Simulation summary

Formula & Symmetry & Case & measured & Method & Result \\
\hline
alpha-calcium pentafluoroaluminate & - & - & - & DFT-r2SCAN & √⟨u²⟩ per Cartesian component for Ca at 0 K 0.046 Å; √⟨u²⟩ per Cartesian component for Al at 0 K 0.044 Å; √⟨u²⟩ per Cartesian component for F at 0 K 0.066 Å \\
Sr$_{2}$GeTe$_{2}$S$_{2}$ & P2$_{1}$/m & - & - & r2SCAN+rVV10 & average Sr vibrational frequency ω$_{av}$ 97 cm-1; average Ge vibrational frequency ω$_{av}$ 198 cm-1; average Te vibrational frequency ω$_{av}$ 83 cm-1; average S vibrational frequency ω$_{av}$ 232 cm-1 \\
ZnWO4 & P2/c & - & - & DFT-r2SCAN & Fröhlich α (electrons) 2.65; stabilisation energy of the electron polaron 184 meV; e⁻ polaron eff. mass 2.5 m_0; average ħω_LO 67 meV \\
tungsten ditelluride & Pmn2$_{1}$ & at 300 kelvin & - & r2SCAN+rVV10 & phonon frequency below which 50% of the heat is carried 41 cm-1; phonon frequency below which 90% of the heat is carried 90 cm-1 \\
HoAsS & Pnma & at 300 kelvin & - & DFT-r2SCAN & frequency at 50% cumulative lattice thermal conductivity for 100 nm grains 98 cm-1; frequency at 90% cumulative lattice thermal conductivity for 100 nm grains 194 cm-1 \\
Mn-Pt compound MnPt$_{2}$ & I4$_{1}$/amd & - & - & DFT-PBEsol & current-weighted MFP at 300 K 13 nm; absolute spin polarisation of the current 0.0 % \\
potassium aluminum telluride KAlTe$_{2}$ & I4/mcm & - & - & r2SCAN+rVV10 & averaged K self-IFC 27 N/m; averaged Al self-IFC 129 N/m; averaged Te self-IFC 94 N/m \\
gadolinium pyrogermanate & P1 & - & Gd2Ge2O7 (phase not stated): refractive index 1.922 & r2SCAN and HSE06 & optical permittivity ε$_{opt}$ 3.52; ε$_{ion}$ 11.7; index of refraction 1.88; optical birefringence 0.033; optical reflectivity at photon energies below E$_{g}$ 0.093; electronic polarizability 15.7 Å³ per formula unit \\
Mg2ZnN2 & I4/mmm & - & - & DFT-r2SCAN & wavenumber of the most intense Raman band 739 cm-1; percent area of the most intense Raman band 90; Raman efficiency (strongest line) 5000 ×10⁻⁹ per cm per sr; total Raman scattering efficiency 5500 ×10⁻⁹ per cm per sr; isotropic average of the electronic dielectric tensor 6.22 \\
manganese scandium oxide MnSc$_{2}$O$_{4}$ & Fd$\bar{3}$m & - & - & r2SCAN+U & specific heat capacity at constant volume c$_{V}$ (T = 298 K) 0.648 J/g·K \\
GeTa2O6 & Cc & - & - & DFT-r2SCAN & √⟨u²⟩ per Cartesian component for Ge at 0 K 0.042 Å; √⟨u²⟩ per Cartesian component for Ta at 0 K 0.027 Å; √⟨u²⟩ per Cartesian component for O at 0 K 0.056 Å \\
Sr$_{2}$(O$_{2}$)F$_{2}$ & C2/m & free carriers (electrons) & - & r2SCAN+SOC & max. power factor/τ (T = 300 K) 21 ×10¹⁰ W/(m K² s); max. power factor/τ (T = 600 K) 51 ×10¹⁰ W/(m K² s); max. power factor/τ (T = 900 K) 71 ×10¹⁰ W/(m K² s) \\